Simulation summary

HSE06@PBE predicts that HgCs2S2 (space group No. 55) has a theoretical bandgap energy of 3.3 eV.
r²SCAN predicts that a sheet of Pt4SeS7 (+0.5% biaxial strain in its plane) has a theoretical bandgap energy of 1.9 eV.
HSE06@PBE gives silicon diselenide (space group No. 72) (lattice parameters set to SiS2 values) a theoretical bandgap energy of 1.9 eV. Experimentally, unstrained SiSe2 (phase not stated) has a band gap of 2.4 eV.
GGA-PBEsol gives AlGa2InSb4 (space group No. 25) (-2.4% (001) biaxial strain) a theoretical bandgap energy of 0.2 eV.
LDA gives YLa (space group No. 187) (under 4 GPa pressure) a theoretical bandgap energy of 0.0 eV. Measurements on YLa (phase not stated) at ambient pressure find a band gap of 0 eV (a metal, no gap).
HSE gives Hg2SSe (space group P3m1) (-2.4% biaxial strain in the (0001) plane) a theoretical bandgap energy of 0.0 eV.
GGA-PBE gives ZrNbO4 (space group P4/mmm) (+2.4% uniaxial strain along [001], other dimensions held) a theoretical bandgap energy of 0.0 eV.
PBE+SOC predicts that AlGaBN3 (space group No. 156) has a theoretical bandgap energy of 3.0 eV.
GGA-PBEsol gives ordered HgSe0.5Te0.5 (space group No. 160) (under 1.5 GPa pressure) a theoretical bandgap energy of 0.0 eV.
GFN1-xTB (tight binding) gives GaB5N3P3 (space group No. 187) (under 1 GPa pressure) (remark: doubtful: it relaxed to a cell whose proportions differ from the given one's by over 8%) a theoretical bandgap energy of 0.0 eV.
HSE gives scandium tantalate (space group No. 119) (uniaxial [100] strain of +1.5%) a theoretical bandgap energy of 4.1 eV.
revPBE gives R8 Si (space group R-3) a theoretical bandgap energy of 0.0 eV. In the lab, Si (adamantine, Fd-3m) shows a band gap of 1.12 eV (300 K).